Within r²SCAN, Hf4Co2In5 in P2/m, #10 is found to have an abs(m_spin) on Co (SOC) of 0.92 μ_B.
Fe2Co2NiIrGa2 in P-4m2, #115 was studied in r²SCAN, where its abs(m_spin) on Fe (SOC) equals 3.18 μ_B, its abs(m_spin) on Co (SOC) equals 1.73 μ_B, its abs(m_spin) on Ni (SOC) equals 0.69 μ_B, its abs(m_spin) on Ir (SOC) equals 0.48 μ_B and its net spin magnetisation including spin-orbit coupling equals 10.59 μB per formula unit.